DFT results

compound; symmetry; functional; result
Ni5SnO4(BO3)2; Pnma; r²SCAN+U; "effective mass of electrons along the crystallographic b axis 0.45 m_0; electron effective mass me* along the a direction 0.52 m_0; conduction-band effective mass along c 0.55 m_0"
monoclinic CoN₃RbU; No. 11; r2SCAN; "effective mass of electrons along the crystallographic b axis 6.8 m_0; me* (2° from [101]) 8.3 m_0"
tetragonal barium manganese fluoride (BaMnF₄); No. 140; r²SCAN+U; "effective mass of conduction electrons within the a–b plane 0.64 m_0; conduction-band effective mass along c 0.69 m_0"
monoclinic Cl₅FeW; No. 15; r²SCAN+U+rVV10; electron effective mass me* along the a direction 23 m_0
monoclinic As₂LiO₇Y; No. 5; r2SCAN; "me* (5° from [101̄]) 0.44 m_0; me* (14° from [101]) 0.62 m_0; effective mass of electrons along the crystallographic b axis 0.68 m_0"
Cs2MnSnTe4; Fddd; r²SCAN+rVV10; "conduction-band effective mass along c 0.22 m_0; electron effective mass me* along the a direction 0.43 m_0; effective mass of electrons along the crystallographic b axis 0.52 m_0"
monoclinic Ba₂LaO₆Pa; No. 14; r2SCAN; electron eff. mass (16° off the (100) normal) 21 m_0
orthorhombic C₅H₆Br₂N₂O₂; No. 62; r²SCAN+rVV10; "electron effective mass me* along the a direction 0.81 m_0; conduction-band effective mass along c 46 m_0"
Na2Ca3PaS6; C2/m; r2SCAN; "effective mass of electrons along the crystallographic b axis 0.84 m_0; me* (18° from [100]) 2.1 m_0; conduction-band effective mass at 18° from the normal to the (001) plane 3.4 m_0"
CsPbFe2Br8; Cm; r²SCAN+U+rVV10; "effective mass of electrons along the crystallographic b axis 36 m_0; electron effective mass me* along the a direction 37 m_0"
rhombohedral AsIMgSr; No. 166; r²SCAN+rVV10; "effective mass of conduction electrons within the a–b plane 0.31 m_0; conduction-band effective mass along c 2.9 m_0"
orthorhombic Na₃OPSe₃; No. 36; r2SCAN; "effective mass of electrons along the crystallographic b axis 0.34 m_0; electron effective mass me* along the a direction 0.35 m_0; conduction-band effective mass along c 1.4 m_0"
rhombohedral ErLi₄S₈Tb₃; No. 166; r2SCAN; "effective mass of conduction electrons within the a–b plane 0.49 m_0; conduction-band effective mass along c 0.61 m_0"
trigonal KO₃RbTe; No. 150; r2SCAN; "effective mass of conduction electrons within the a–b plane 1.1 m_0; conduction-band effective mass along c 2.5 m_0"
monoclinic Ag₂Nb₄O₁₁; No. 9; r2SCAN; "me* (9° from [101̄]) 1.1 m_0; effective mass of electrons along the crystallographic b axis 3.1 m_0; me* (18° from [101]) 3.4 m_0"
triclinic GdP₂RbS₆; No. 2; r²SCAN+rVV10; me* (6° from [011]) 25 m_0
trigonal FFeK₂S₂; No. 164; r2SCAN; effective mass of conduction electrons within the a–b plane 2.9 m_0
monoclinic AsHO₅Te; No. 14; r²SCAN+rVV10; "electron effective mass me* along the a direction 0.68 m_0; effective mass of electrons along the crystallographic b axis 1.0 m_0; effective mass of electrons along the ab-plane normal 1.2 m_0"
monoclinic AlCrIn₂Se₆; No. 15; r2SCAN; "conduction-band effective mass at 9° from the normal to the (001) plane 1.0 m_0; me* (9° from [100]) 1.6 m_0; effective mass of electrons along the crystallographic b axis 2.2 m_0"
C13H17ClN4O; P-1; r²SCAN+rVV10; "effective electron mass at 9° to the b* axis 6.2 m_0; me* (8° from [100]) 13 m_0"
orthorhombic Cl₅In₂V; No. 44; r²SCAN+U+rVV10; "electron effective mass me* along the a direction 8.2 m_0; conduction-band effective mass along c 22 m_0; effective mass of electrons along the crystallographic b axis 26 m_0"
tetragonal ordered SnTe₀.₂Se₀.₈; No. 79; r²SCAN+rVV10; "effective mass of conduction electrons within the a–b plane 0.18 m_0; conduction-band effective mass along c 0.24 m_0"
orthorhombic GaMgMoO₄; No. 74; r²SCAN+U; "conduction-band effective mass along c 0.45 m_0; electron effective mass me* along the a direction 0.47 m_0; effective mass of electrons along the crystallographic b axis 0.49 m_0"
Sr2YWO6; P21/c; r²SCAN+U; "effective mass of electrons along the crystallographic b axis 0.68 m_0; electron effective mass me* along the a direction 0.73 m_0; effective mass of electrons along the ab-plane normal 30 m_0"
Ba3Ir2NbO9; P63/mmc; r2SCAN; "effective mass of conduction electrons within the a–b plane 6.9 m_0; conduction-band effective mass along c 2.7 m_0"
tetragonal ordered RbBr₀.₈Cl₀.₂; No. 139; r²SCAN+rVV10; "effective mass of conduction electrons within the a–b plane 0.39 m_0; conduction-band effective mass along c 0.40 m_0"
tetragonal LiMgPo₂Rb; No. 119; r²SCAN+rVV10; "effective mass of conduction electrons within the a–b plane 0.17 m_0; conduction-band effective mass along c 0.16 m_0"
Na2LaCeSe4; P2/m; r²SCAN+rVV10; "me* (5° from [100]) 6.6 m_0; effective mass of electrons along the crystallographic b axis 7.0 m_0; conduction-band effective mass at 5° from the normal to the (001) plane 8.2 m_0"
rhombohedral Ce₃Li₄Se₈; No. 166; r²SCAN+rVV10; effective mass of conduction electrons within the a–b plane 31 m_0
alluaudite-type Fe₂MnNaO₁₂P₃; -; r²SCAN+U; "effective mass of electrons along the crystallographic b axis 8.4 m_0; conduction-band effective mass along c 32 m_0"
PbAsO2F; Cmcm; r2SCAN; "conduction-band effective mass along c 0.35 m_0; electron effective mass me* along the a direction 0.42 m_0; effective mass of electrons along the crystallographic b axis 2.0 m_0"
rhombohedral NaAsF6; R-3; r2SCAN; "effective mass of conduction electrons within the a–b plane 1.0 m_0; conduction-band effective mass along c 0.92 m_0"